Computed values

Compound; Symmetry; Case; Theory; Remark; Result
ordered Na0.5Li0.5Ta0.5Nb0.5O3; R3; (0001)-plane biaxial strain: +2.4%; PET-MAD-S 1.6+D3(BJ) (machine-learned potential); -; volume 11.6 Å^3/atom
PtNi3Ge2Si2; Pm; +3.6% biaxial strain in the (100) plane; PBEsol; -; "N(E) within ~0.2 eV of EF 0.376 states/eV per atom; energy difference ΔE with respect to the unstrained lattice 20.85 meV per atom; direction-averaged in-plane stress σip (positive for tension) 5.849 GPa"
In4O4SeS; P-6m2; -1% biaxial strain in the (0001) plane; LDA; -; "energy difference ΔE with respect to the unstrained lattice 2.164 meV per atom; direction-averaged in-plane stress σip (positive for tension) -2.172 GPa"
Pt3S2Se4; C2/m; -0.8% biaxial strain in the (001) plane; PET-MAD-S 1.6+D3(BJ) (machine-learned potential); doubtful: it relaxed to a cell whose proportions differ from the given one's by over 8%; volume 20.2 Å^3/atom
Al2Ga2N3As; P3m1; -; WC; doubtful: the average over energy may be far from the value at the Fermi level itself, and can even change the other way; N(E) within ~0.2 eV of EF 0.116 states/eV per atom
GeSi2N4; P2_1/m; (001)-plane biaxial strain: -1%; PBE; -; volume 11.2 Å^3/atom
ordered In0.125Ga0.625Al0.25Se; P3m1; -; PBE+D3(BJ); -; calculated bandgap energy 0.91 eV
ordered NiGe0.25Si0.75; Pmc2_1; -; PBEsol; -; formation enthalpy -0.53 eV/atom
Ni3MnF8; P2/m; -; PET-OMat-S (machine-learned potential); -; volume 12.1 Å^3/atom
ordered Ta0.5Nb0.5P; Imm2; -; SevenNet-l3i5 (machine-learned potential); -; B0 203 GPa
TiTaAg2; P2/m; -; LDA; -; "N(E) within ~0.2 eV of EF 0.731 states/eV per atom; average Fermi velocity 4.268 10⁵ m/s"
ordered In0.75Ga0.25Te0.5Se0.5; F222; pressure: 4.5 GPa; PET-OMat-S (machine-learned potential); -; volume 26.1 Å^3/atom
InBaO2I; Cmcm; -; PBE+D4; -; CBM effective mass 0.36 m_0
NiAgSrAs2; I-4m2; -; PBEsol; -; "unit-cell parameter a 4.255 angstrom; unit-cell parameter c 10.57 angstrom; theoretical density 7.010 g/cc; average distance from each atom to its closest neighbor 2.670 angstrom; shortest Sr–neighbor distance in the first coordination shell 3.275 angstrom; maximum distance from Sr to its first-shell neighbors 3.393 angstrom"
Re2B; I4/mcm; -; SCAN; -; volume 11.3 Å^3/atom
HgCdBeSe3; P3m1; -; PBEsol; -; "GH 17.88 GPa; Hill Young's modulus EH 48.43 GPa; stiffness matrix element C11 73.46 GPa; stiffness matrix element C12 38.36 GPa; stiffness matrix element C13 42.54 GPa"
Li2CuCl3; P-3m1; at 9 GPa; PW91; -; volume 14.5 Å^3/atom
Al4AgNiCo2; Pmmm; -; PBEsol; -; "N(E) within ~0.2 eV of EF 0.434 states/eV per atom; electron spin polarization in an energy window around EF 2.68 %; maximum site-projected spin moment 0.497 Bohr magnetons"
Sn5MgO6; P4mm; -; rev-vdW-DF2; -; CBM effective mass 0.40 m_0
AlNO4; P3_221; -; PBE+D3(BJ); -; CBM effective mass 0.56 m_0
CrB-type calcium monosilicide; Cmcm; -; SCAN; doubtful; average Fermi velocity 3.690 10⁵ m/s
HfWMnBaO6; F-43m; -; PBEsol; -; formation enthalpy -1.91 eV/atom
ordered CuIn0.5Ga0.5O2; Pmma; uniaxial [001] strain of +4.5%; SevenNet-0+D3(BJ) (machine-learned potential); -; volume 12.8 Å^3/atom
NiTiZr2Si4; Pm; (010)-plane biaxial strain: -3%; PBEsol; -; volume 15.1 Å^3/atom